Formula  Case  Theory  Remark  Result
methylated amorphous SiO2 (a model of SiOCH), with 2.8 Si-CH3 and 1.4 OH per nm², carrying the product of O-H* + Mo(NtBu)2(NMe2)2 → O-Mo(NtBu)2(NMe2)* + HNMe2  reaction Mo(NtBu)2(NMe2)* + H2 → MoH(NtBu)2* + HNMe2, 1.45 nm² cell, gas at 10 Pa  transition-state theory on rev-vdW-DF2//r2SCAN+rVV10  not checked against measurements; one patch of a glass that a learned potential made; the reference surface relaxed to a lower form; the slab may have a lower form  log10 of the net rate per site in s⁻¹ at 150 °C, ignoring competing reactions -13.4; log10 of the net rate per site in s⁻¹ at 250 °C, ignoring competing reactions -10.3; log10 of the net rate per site in s⁻¹ at 350 °C, ignoring competing reactions -8.3; log10 of the net rate per site in s⁻¹ at 450 °C, ignoring competing reactions -6.8
amorphous In-Ga-Zn oxide (In:Ga:Zn = 2:3:1)  Ga atom (bonded to 4 O at 1.81 to 1.87 Å), defect-free, quenched sample 2  r2SCAN with semicore states  such values missed their lab check; a learned potential made the glass  nuclear quadrupole coupling constant C_Q of ⁷¹Ga 14.8 MHz
step in which adsorbed CH<sub>3</sub> and adsorbed O react to give adsorbed CH<sub>2</sub> and adsorbed OH on Ru(10-15)  -  harmonic transition-state theory on rev-vdW-DF2  this method missed its lab check on barriers  common logarithm of the rate constant of the forward reaction in s⁻¹ per site, at 200 °C and unit coverages -1.4; common logarithm of the rate constant of the forward reaction in s⁻¹ per site, at 300 °C and unit coverages 1.0; common logarithm of the rate constant of the forward reaction in s⁻¹ per site, at 400 °C and unit coverages 2.7; log10(k<sub>rev</sub>/s⁻¹) at 300 °C, per site at unit coverages 3.3
amorphous Ta<sub>2</sub>O<sub>5</sub> surface bearing 4.7 OH groups per nm²  reaction O-H* + hexyne → O-(hexyne·H)* (hexyne = 3-hexyne), 1.27 nm² cell, gas at 10 Pa  transition-state theory on HSE06-D3(BJ)//r2SCAN+rVV10  r2SCAN+rVV10 missed its lab check on sticking probabilities; a lower path may exist; one patch of a glass that a learned potential made; the saddle may be that of another motion; the slab has a lower form  log10 of the net rate per site in s⁻¹ at 150 °C, ignoring competing reactions -8.2; log10 of the net rate per site in s⁻¹ at 250 °C, ignoring competing reactions -6.8; log10 of the net rate per site in s⁻¹ at 350 °C, ignoring competing reactions -6.0; log10 of the net rate per site in s⁻¹ at 450 °C, ignoring competing reactions -5.3